Simulation summary

When HfZr2N4 [Pnma, orthorhombic] is calculated with HSE06, the calculated least direct gap is 0.57 eV.